DFT results

Compound	Symmetry	Case	Theory	Remark	Lowest optical phonon frequency at Γ (imaginary shown as negative) [cm-1]
Ba2MnO6Te	Fm-3m, cubic	-0.75% biaxial strain in the (001) plane	DFT-PBEsol	not the ground state	96.72
ordered In0.75Al0.25As0.75Sb0.25	Pmm2, orthorhombic	at 1 GPa	hybrid DFT (HSE06)	-	42.99